DFT results

Calculations on Ti<sub>4</sub>MnFe<sub>2</sub>Pd (P4/mmm) with SevenNet-0 (machine-learned potential) yield an energy of mixing from Ti4Mn3Pd and Ti4Fe3Pd in the P4/mmm structure of -20.58 meV/atom.